Within r2SCAN+rVV10, Sn3S2Se4 in Cm is found to have a me* of 0.35 m₀.

The (110) face of tetragonal YSc2In2N5 in I4mm (slab thickness = 7.0 Å) was studied in DFT-PBE, where its ionization potential (IP) equals 3.84 eV.

Within DFT-PBEsol, the (11-20) face of CuPt-ordered In0.5Ga0.5P (slab thickness = 6.1 Å) is found to have a conduction band minimum below the vacuum level of 4.72 eV.

A slab model of the (100) surface of Pt2Pd3 (approximately 8 Å thick, {211} in cubic notation) was studied in WC, where its DOS within ~0.2 eV of EF equals 2.035 states/eV per atom.

A neutral Cl-on-Br antisite in tetragonal Li6O2ClBr in P4/mmm (40 atoms per supercell) was studied in DFT-PBEsol, where its calculated max. energy gap near EF equals 4.481 eV and its calculated E_gap (HOMO-LUMO) equals 4.481 eV.

Within DFT-PBEsol, neutral Li at an interstitial site in cubic magnesium silicide (24-atom cell, Si-rich growth conditions) is found to have an E_form of -0.10 eV.

orthorhombic V2NbTa2C5 in Immm was studied in DFT-PBEsol, where its ΔEf equals -0.55 eV per atom.

Within DFT (r2SCAN), Sb substituting for Ge in SiGe in P-6m2 (under +0.8% of biaxial strain in the (0001) plane, 1 in 18) is found to have a substitution energy E_sub of 1.01 eV.

Within rev-vdW-DF2, the (110) face of rocksalt potassium hydride (slab thickness = 15.9 Å) (remark: doubtful: it includes the strain energy of another functional's geometry) is found to have a surface energy of 0.38 J/m2.

trigonal Re2MoO9 in P-3m1 was studied in DFT-PBEsol, where its calculated band-gap energy equals 0.00 eV.

Within DFT-PBE, the (11-20) face of trigonal PbSb2O6 (lead metaantimonate) in P-31m (slab thickness = 10.8 Å) is found to have a conduction band minimum below the vacuum level of 4.91 eV.

Within SevenNet-l3i5 (machine-learned potential), tetragonal BaSrTiSnO6 in I-4 (remark: doubtful: the cell and its end members may not have kept one structure) is found to have an energy of mixing ΔE_mix (reference states: Sr2TiSnO6 and Ba2TiSnO6, both in space group I4/m) of 10.27 meV/atom.

Within SCAN, a neutral C vacancy defect (site 1 of 2) in 4H-silicon carbide in P63mc (32 atoms per supercell) is found to have a calculated max. energy gap near EF of 1.029 eV and a calculated E_gap (HOMO-LUMO) of 0.071 eV. As measured, undoped SiC (4H, P63mc) has a band gap of 3.3 eV (approximate).

A two-dimensional structure of monoclinic NbWSe4 in Cm (1-layer slab) was studied in DFT (r2SCAN), where its vacuum work function equals 5.47 eV.

Within DFT-PBE, orthorhombic BiTaNbGe2Sb in Imm2 is found to have a cell volume per atom of 20.4 A^3/atom.

Within optB88-vdW, cubic Ni2AgSn in Fm-3m is found to have a DOS within ~0.2 eV of EF of 0.546 states/eV per atom and an avg. Fermi velocity vF of 6.337 10⁵ m/s.

Within DFT-PBE, the (010) face of orthorhombic InGa2P3 in Imm2 (slab thickness = 17.7 Å) is found to have an ionization potential (IP) of 5.21 eV.

Within EAM (force field), the (010) surface of W4Ag in Fmmm (6.7 Å film) is found to have a surface energy of 2.14 J/m2.

Within RPBE, a two-dimensional structure of rhombohedral TaS2 (tantalum disulfide) in R-3m (2-layer slab) is found to have a DOS within ~0.2 eV of EF of 0.483 states/eV per atom.

The (001) surface of anatase-type ZrO2 in I41/amd (5.3 Å film) was studied in DFT-PBE (remark: doubtful: it includes the strain energy of another functional's geometry), where its surface energy equals 1.08 J/m2. As measured, ZrO2 (amorphous) has a mean surface energy of 0.5 J/m² (surface in air, drop solution calorimetry).

A neutral Sr vacancy defect (4-fold site) in tetragonal Sr3Hg2 in P4/mbm (30 atoms per supercell) was studied in DFT-PBE, where its DOS within ~0.4 eV of EF equals 0.843 states/eV per atom.

Within rev-vdW-DF2, the neutral Pd self-interstitial in monoclinic Ta2PdS6 in C2/m (27 atoms per supercell) is found to have a maximum displacement of a host atom from its unrelaxed position of 0.088 angstrom.

Within PET-OMat-S (machine-learned potential), a Sb dopant on a Pb site (site 3 of 3) in tetragonal Pb3ZrTi2O9 in P4mm (sublattice concentration 1/6) is found to have a substitution energy E_sub of 1.15 eV.

rhombohedral ordered In0.5Al1.5O3 in R3 was studied in HSE06@PBE, where its calculated max. energy gap near EF equals 5.456 eV and its calculated E_gap (HOMO-LUMO) equals 5.456 eV.